Computed values

| Crystal | System | Method | Remark | Result |
|---|---|---|---|---|
| a-GaZnO (Ga:Zn = 1:2) | nearest metal to an H on metal at interstitial H (charge -1) | DFT (r2SCAN) | such values missed their lab check; a learned potential made the glass; some sites include a lasting rearrangement of the glass; most sites probably have a lower form | absolute ⁶⁷Zn C_Q (mean of 22 sites where that metal is Zn) 21.2 MHz; lowest absolute value of C_Q(⁶⁷Zn) across 22 Zn-occupied sites 10.5 MHz; largest absolute ⁶⁷Zn quadrupole coupling constant C_Q among 22 sites occupied by Zn 36.7 MHz; 1σ variation over 22 Zn sites in the unsigned ⁶⁷Zn NMR quadrupolar coupling C_Q 6.8 MHz; mean ⁶⁷Zn abs(C_Q), 19 sites bonded to 3 O and 1 H 21.3 MHz; mean ⁶⁷Zn abs(C_Q), 3 sites bonded to 4 O and 1 H 20.2 MHz |
| amorphous In-Ga-Zn-O (In:Ga:Zn = 5:1:3) | nearest metal to an H on metal at an O vacancy holding one H (charge +1) | HSE06 on r2SCAN geometries | such values missed their lab check; a learned potential made the glass; some sites include a lasting rearrangement of the glass | absolute ⁶⁷Zn C_Q (mean of 6 sites where that metal is Zn) 21.0 MHz; lowest absolute value of C_Q(⁶⁷Zn) across 6 Zn-occupied sites 12.5 MHz; largest absolute ⁶⁷Zn quadrupole coupling constant C_Q among 6 sites occupied by Zn 39.0 MHz; 1σ variation over 6 Zn sites in the unsigned ⁶⁷Zn NMR quadrupolar coupling C_Q 9.7 MHz |
| amorphous In-Ga-Zn oxide (In:Ga:Zn = 2:3:1) | metal atom (of those within 4 Å) whose 1s level changes most at an O vacancy (charge +2) | HSE06 on r2SCAN geometries | such values missed their lab check; a learned potential made the glass; some sites include a lasting rearrangement of the glass | absolute ⁶⁷Zn C_Q (mean of 4 sites where that metal is Zn) 23.5 MHz; lowest absolute value of C_Q(⁶⁷Zn) across 4 Zn-occupied sites 18.1 MHz; largest absolute ⁶⁷Zn quadrupole coupling constant C_Q among 4 sites occupied by Zn 27.2 MHz; 1σ variation over 4 Zn sites in the unsigned ⁶⁷Zn NMR quadrupolar coupling C_Q 4.1 MHz; absolute ⁷¹Ga C_Q (mean of 18 sites where that metal is Ga) 25.1 MHz; lowest absolute value of e²qQ/h (C_Q) for ⁷¹Ga among 18 such sites occupied by gallium 6.3 MHz |
| amorphous In-Ga-Zn-O (In:Ga:Zn = 3:1:2) | nearest metal to an H on metal at an O vacancy holding one H (charge -1; with two electrons trapped on metals) | LAK on r2SCAN geometries | such values missed their lab check; a learned potential made the glass; most sites may ionize in a larger cell; most sites are probably less stable than at charge +1 | absolute ⁶⁷Zn C_Q (mean of 9 sites where that metal is Zn) 20.2 MHz; lowest absolute value of C_Q(⁶⁷Zn) across 9 Zn-occupied sites 9.4 MHz; largest absolute ⁶⁷Zn quadrupole coupling constant C_Q among 9 sites occupied by Zn 27.8 MHz; 1σ variation over 9 Zn sites in the unsigned ⁶⁷Zn NMR quadrupolar coupling C_Q 6.1 MHz; absolute ⁷¹Ga C_Q (mean of 4 sites where that metal is Ga) 24.3 MHz; lowest absolute value of e²qQ/h (C_Q) for ⁷¹Ga among 4 such sites occupied by gallium 21.0 MHz |